Computed values

Mg₂Ir₅BeB₂ (P4/mbm, no. 127)
functional: r²SCAN
mean Bader charge (Mg): 1.66 e
mean Bader charge (Ir): -1.03 e
mean Bader charge (Be): 1.57 e
mean Bader charge (B): 0.14 e

ZrSnO₄ (Cmmm, no. 65)
functional: r²SCAN
gap slope with pressure: 32.1 meV/GPa
calculated gap slope with log volume: -6.60 eV
calculated least direct gap slope with log volume: -6.60 eV
hydrostatic bulk modulus: 206 GPa

Ba₃IrCl₂ (C2/m, no. 12)
functional: r2SCAN+rVV10
formation energy: -1.61 eV per atom

ScSb₃S₆ (P2₁/m, no. 11)
functional: r2SCAN+rVV10
mean Bader charge (Sc): 1.87 e
mean Bader charge (Sb): 1.25 e
mean Bader charge (S): -0.94 e

La₂MgNbO₆ (R3̄, no. 148)
functional: r2SCAN shifted to the HSE06 gap
refractive index at 589 nm (across c): 2.41
refractive index at 589 nm (along c): 2.54

CaMgIn6 (P-6m2)
functional: r²SCAN
resistivity times mean free path along worst axis: 11.2 ×10⁻¹⁶ Ω m²

C₄₀H₃₂N₂O₂ (C2, no. 5)
functional: r2SCAN+rVV10
quadrupole coupling size (N): 3.80 MHz
highest NQR line (N): 2.91 MHz

LaAuZn2Ge (I4mm)
functional: r²SCAN
nearest neighbours (Au–Ge): 2.57 Å
nearest neighbours (Au–Zn): 2.59 Å
nearest neighbours (La–Ge): 3.22 Å

MgZn(TeO₃)₂ (C2/c, no. 15)
functional: r²SCAN
nearest neighbours (Te–O): 1.86 Å
nearest neighbours (Zn–O): 1.90 Å
nearest neighbours (Mg–O): 2.00 Å

Ca₂AsH (P4/nmm, no. 129)
functional: r²SCAN
calculated least direct gap: 1.88 eV

Sc3Ni2Al7 (R-3m)
functional: r²SCAN
mean interband ε2 from 800 to 2500 nm: 25

Zr₆ON₂ (Pnnm, no. 58)
functional: r²SCAN
mean Bader charge (Zr): 0.93 e
mean Bader charge (O): -1.49 e
mean Bader charge (N): -1.94 e